{"formula": "RuIrCo3", "sg": "I4mm", "case": "(110) surface plane, 3.7 Å thick", "xc": "GGA-PBEsol", "DOS near EF (about ±0.2 eV) [states/eV per atom]": 1.533, "spin polarization P close to the Fermi level [%]": -37.77, "largest local magnetic moment (spin contribution) [Bohr magnetons]": 1.786}
{"formula": "Ta6In5", "sg": "P6_3/mmc", "xc": "SevenNet-0 (machine-learned potential)", "single-crystal elastic constant C44 [GPa]": 21.48}
{"formula": "WAlN2", "sg": "P3m1", "xc": "SevenNet-0 (machine-learned potential)", "single-crystal elastic constant C44 [GPa]": 22.93, "Poisson's ratio (Hill)": 0.392, "polycrystalline longitudinal elastic wave velocity vl [km/s]": 5.269, "isotropic aggregate VS [km/s]": 2.219, "Debye temperature from elastic constants [K]": 329.7}
{"formula": "La2Pt4Ga3Al3", "sg": "P6/mmm", "xc": "revTPSS", "remark": "doubtful: it includes the strain energy of another functional's geometry", "formation energy [eV atom⁻¹]": -0.92}
{"formula": "KBr", "sg": "R-3m", "case": "bromine-site sulfur, -2.4% (111) epitaxial strain, dopant fraction 1/16", "xc": "MACE-MPA-0+D3(BJ) (machine-learned potential)", "energy of substitution [eV]": 2.66}
{"formula": "Sn2GeN4", "sg": "P2_1/m", "xc": "r²SCAN", "ΔE_mix vs. P63/m Ge3N4 and P63/m Sn3N4 [meV atom⁻¹]": 39.18}
{"formula": "Hf3Nb5N8", "sg": "Pmm2", "xc": "GGA-PBE", "DOS near EF (about ±0.4 eV) [states/eV per atom]": 0.306}
{"formula": "delta-MoN", "sg": "P6_3mc", "case": "neutral vacancy on the molybdenum sublattice (site 2 of 2), 32 atoms per supercell", "xc": "r²SCAN", "DOS near EF (about ±0.4 eV) [states/eV per atom]": 0.400}
{"formula": "BiInSe3", "sg": "R3m", "case": "freestanding sheet, 2 monolayers", "xc": "PBE0@PBE", "remark": "doubtful", "ionization potential (IP) [eV]": 5.85}
{"formula": "β-Ag2Te", "xc": "PBE+D4", "theoretical Eg [eV]": 0.00, "experimental value": "band gap 0.06 eV"}
{"formula": "MoGeSi", "sg": "I4mm", "case": "neutral germanium-on-silicon antisite, 27 atoms per supercell", "xc": "LDA", "DOS near EF (about ±0.4 eV) [states/eV per atom]": 0.186}
{"formula": "Mg3Sn", "sg": "P6_3/mmc", "case": "(0001) surface plane, 7.8 Å thick", "xc": "GGA-PBEsol", "work function φ [eV]": 3.66}